Computed values

## VS2, sheet, +3% biaxial strain in its plane
GGA-PBE results
mean nearest-neighbour distance: 2.400 Å
height difference Δz between the highest and lowest atoms: 2.946 Å
shortest bond length from V to its first coordination sphere: 2.400 Å
longest V–neighbour distance in the first coordination sphere: 2.400 Å

## intermetallic TiWRh2 (P4/mmm, tetragonal), biaxial ε∥ = +1.6%, (001) plane
TPSS results
near-Fermi-level density of states (DOS, window half-width ≈ 0.2 eV): 0.890 states/eV per atom
average Fermi velocity: 3.651 10⁵ m/s

## tungsten molybdenum nitride W3Mo5N8 (P3m1, trigonal), at 6 GPa
GGA-PBEsol results
near-Fermi-level density of states (DOS, window half-width ≈ 0.4 eV): 0.366 states/eV per atom

## intermetallic Ta3Mo (P2/m, monoclinic)
GGA-PBEsol results
average Ta-site bond length (8 nearest neighbors): 2.813 Å

## intermetallic LuYIn2 (Fm-3m, cubic)
r²SCAN results
near-Fermi-level density of states (DOS, window half-width ≈ 0.2 eV): 0.532 states/eV per atom
average Fermi velocity: 4.436 10⁵ m/s

## pyrochlore Cd2Ta2O7
GGA-PBE results
hole effective mass (harmonic mean over directions): 1.836 m_0

## CdMgBr2I2 (Pmm2, orthorhombic)
PBE+D3(BJ) results
Hill shear modulus: 5.71 GPa
Young's modulus E in the Hill approximation: 15.05 GPa
νH: 0.318

## ZrSiH3 (Cmcm, orthorhombic)
GGA-PBEsol results
remark: doubtful: it includes the strain energy of another functional's geometry
formation energy per atom: -0.3 eV/atom

## intermetallic Hf3Nb2Al3 (P63/mcm, hexagonal)
GGA-PBEsol results
density: 9.062 g/cm3
mean nearest-neighbour distance: 2.756 Å
lattice parameter a: 8.020 Å
c: 5.278 Å
average Hf-site bond length (15 nearest neighbors): 3.177 Å

## indium gallium aluminum oxide InGa2AlO6 (Cm, monoclinic), +1% uniaxial deformation along [010]
GGA-PBEsol results
longest O–neighbour distance in the first coordination sphere: 2.195 Å
⟨ε⊥⟩: -0.277 %

## titanium molybdenum carbide TiMo3C4 (C2/m, monoclinic)
PET-OMAD-S (machine-learned potential) results
volume: 10 Å³ per atom

## Na2PbNP (P4/mmm)
GGA-PBE results
remark: without LO-TO splitting
top zone-centre optical mode: 427 1/cm

## calcium tin zinc oxide CaSn2ZnO4 (P4mm, tetragonal)
PBE+D3(BJ) results
remark: doubtful
hole effective mass (harmonic mean over directions): 1.032 m_0

## gallium scandium oxide Ga3ScO6 (R3, rhombohedral)
GW (G₀W₀@PBE) results
calculated band gap: 4.6 eV

## aluminum scandium nitride Al2Sc5N7 (I-4m2, tetragonal)
PW91 results
hole effective mass (harmonic mean over directions): 5.774 m_0

## intermetallic Ru5Cu2Al7 (P4/mmm, tetragonal), biaxial ε∥ = +0.8%, (001) plane
r²SCAN results
lattice parameter a: 3.046 Å
c: 20.09 Å
density: 7.317 g/cm3
mean nearest-neighbour distance: 2.564 Å
shortest bond length from Ru to its first coordination sphere: 2.516 Å
longest Ru–neighbour distance in the first coordination sphere: 3.046 Å

## SrFe2P2O8 (R-3, rhombohedral)
PBE+U results
lattice parameter a: 4.885 Å
c: 22.75 Å

## β-Ge3N4, -0.8% uniaxial deformation along [0001]
LDA results
calculated band gap: 1.9 eV

## SnSiSSe3 (P3m1)
r2SCAN+D3(BJ) results
density: 4.993 g/cm3
mean nearest-neighbour distance: 2.548 Å
lattice parameter a: 3.607 Å
c: 12.27 Å
average Si-site bond length (6 nearest neighbors): 2.506 Å

## TiOF2 (P4/mmm, tetragonal), at 6 GPa
LDA results
hole effective mass (harmonic mean over directions): 0.545 m_0

## Zr2CN (P4/mmm, tetragonal)
r²SCAN results
remark: without LO-TO splitting
top zone-centre optical mode: 512 1/cm

## Ga2AlAs2Sb (Imm2), +2.25% uniaxial strain along [100]
PET-MAD-S 1.6 (machine-learned potential) results
volume: 25 Å³ per atom

## potassium lithium bromide KLiBr3 (R-3c, rhombohedral)
GGA-PBE results
formation energy per atom: -1.3 eV/atom

## KNaPt4Se3S3 (Cm, monoclinic), biaxial ε∥ = +0.8%, (001) plane
PET-OMAD-S+D3(BJ) (machine-learned potential) results
volume: 21 Å³ per atom